Compound & Space group & System & Theory & Remark & Result \\
\hline
hexagonal CrTi$_{6}$C$_{4}$Al & P$\bar{6}$m2, no. 187 & -0.5% biaxial strain in the (0001) plane & r2SCAN & - & density of states N(E) averaged over approximately E$_{F}$ ± 0.4 eV 0.385 states/eV per atom; spin polarisation near the Fermi level 7.06 %; largest atomic spin magnetic moment 3.252 Bohr magnetons; strain energy per atom 0.865 meV/atom; average in-plane stress (tensile positive) -2.046 GPa \\
Si8CGe7 & Amm2 & -1% uniaxial strain along [100] & LDA & - & density of states N(E) averaged over approximately E$_{F}$ ± 0.4 eV 0.067 states/eV per atom \\
Ti2TaVO8 & Cmm2 & - & r2SCAN & - & density of states N(E) averaged over approximately E$_{F}$ ± 0.4 eV 0.291 states/eV per atom; spin polarisation near the Fermi level 91.23 %; largest atomic spin magnetic moment 1.652 Bohr magnetons \\
monoclinic Ag$_{5}$CuSn$_{2}$ & Pm, no. 6 & - & PBE & - & density of states N(E) averaged over approximately E$_{F}$ ± 0.4 eV 0.263 states/eV per atom \\
rhombohedral PtNi$_{6}$ & R$\bar{3}$m, no. 166 & no spin & optB88-vdW & doubtful & density of states N(E) averaged over approximately E$_{F}$ ± 0.4 eV 2.095 states/eV per atom \\
hexagonal ordered W$_{0.25}$Mo$_{0.75}$C & P6$_{3}$/mmc, no. 194 & +1.2% biaxial strain in the (0001) plane & r2SCAN & - & density of states N(E) averaged over approximately E$_{F}$ ± 0.4 eV 0.350 states/eV per atom; strain energy per atom 6.226 meV/atom; average in-plane stress (tensile positive) 7.739 GPa \\
monoclinic TaW$_{3}$S$_{2}$Se$_{6}$ & Pm, no. 6 & - & GFN1-xTB (tight binding) & - & density of states N(E) averaged over approximately E$_{F}$ ± 0.4 eV 0.273 states/eV per atom; VRH shear modulus G 33.79 GPa; modulus of elasticity (Hill average) 84.61 GPa \\
trigonal Ga$_{3}$Al$_{3}$N$_{5}$P & P3m1, no. 156 & - & r2SCAN & - & density of states N(E) averaged over approximately E$_{F}$ ± 0.4 eV 0.044 states/eV per atom \\
cubic CuCo$_{2}$O$_{4}$ (copper cobaltite) & Fd$\bar{3}$m, no. 227 & +1.6% biaxial strain in the (001) plane & LDA & doubtful & density of states N(E) averaged over approximately E$_{F}$ ± 0.4 eV 0.637 states/eV per atom; spin polarisation near the Fermi level -37.58 % \\
Co2Pd3Ni3Ge8 & Pm & +1.6% biaxial strain in the (100) plane, other dimensions held & r2SCAN & - & density of states N(E) averaged over approximately E$_{F}$ ± 0.4 eV 0.362 states/eV per atom \\
hexagonal KCo$_{2}$In$_{9}$ & P6/mmm, no. 191 & at 2 GPa & optB86b-vdW & - & density of states N(E) averaged over approximately E$_{F}$ ± 0.4 eV 0.348 states/eV per atom \\
WMoAl10 & P312 & - & RPBE & - & density of states N(E) averaged over approximately E$_{F}$ ± 0.4 eV 0.189 states/eV per atom \\
orthorhombic ordered ZrMo$_{0.5}$W$_{0.5}$Si$_{4}$ & C222, no. 21 & - & PW91 & - & density of states N(E) averaged over approximately E$_{F}$ ± 0.4 eV 0.312 states/eV per atom \\
cubic MnFeIn$_{4}$O$_{8}$ & F$\bar{4}$3m, no. 216 & - & PW91 & not the ground state; doubtful & density of states N(E) averaged over approximately E$_{F}$ ± 0.4 eV 0.226 states/eV per atom; spin polarisation near the Fermi level -90.23 % \\
tetragonal Mg$_{3}$ScAg$_{4}$ & P4/mmm, no. 123 & P4/mmm order with 50% unlike pairs & PBE & - & density of states N(E) averaged over approximately E$_{F}$ ± 0.4 eV 0.470 states/eV per atom; configurational energy (Im$\bar{3}$m ordering taken as zero) -43.22 meV/atom \\
V3Al2N & P4132 & +3% biaxial strain in the (001) plane & LAK & - & density of states N(E) averaged over approximately E$_{F}$ ± 0.4 eV 0.560 states/eV per atom \\